Simulation summary

GeSb2S4, two-dimensional (2D) nanosheet, bilayer, parallel stacking, S over Sb / rev-vdW-DF2 (remark: doubtful) / electron work function: 4.93 eV
monoclinic HfZrTi2Si2Ge2 (space group Pm), 2:2 superlattice / PET-OMAD-S (machine-learned potential) / mean atomic volume: 16.3 Å^3/atom
orthorhombic NaAgAu2O2 (space group Cmme), 2:2 superlattice / SevenNet-l3i5 (machine-learned potential) (remark: doubtful: it relaxed to a cell whose proportions differ from the given one's by over 8%) / ΔHf: -0.42 eV atom⁻¹
orthorhombic YTlOSe (space group Pmm2) / r²SCAN (remark: doubtful: it includes the strain energy of another functional's geometry) / ΔHf: -1.84 eV atom⁻¹
orthorhombic SrSeS (space group Cmmm), 1:1 superlattice / optB88-vdW / conduction-band effective mass: 0.71 mₑ
orthorhombic ZrTaGe2 (space group Pmmm) / PW91 / density of electronic states g(E) within roughly 0.4 eV on either side of the Fermi level: 0.497 states/eV per atom
hexagonal MnFe2Co (space group P-6m2) / RPBE (remark: doubtful) / ΔHf: 0.10 eV atom⁻¹
CuPt-ordered GaAlAs2 / LDA / conduction-band effective mass: 0.04 mₑ
monoclinic ZrSnS4 (space group C2/m) / r2SCAN+rVV10 (remark: doubtful: it includes the strain energy of another functional's geometry) / ΔHf: -1.16 eV atom⁻¹
rhombohedral TiCrNi2Sb2 (space group R3m) / GGA-PBEsol / ΔHf: -0.29 eV atom⁻¹
tetragonal RhPt (space group P4/mmm), 1:1 superlattice / TPSS / mean atomic volume: 14.5 Å^3/atom
orthorhombic HfZrTi2Ge4 (space group Pmm2), 1:1 superlattice / GGA-PBE (remark: doubtful: it includes the strain energy of another functional's geometry) / ΔHf: -0.47 eV atom⁻¹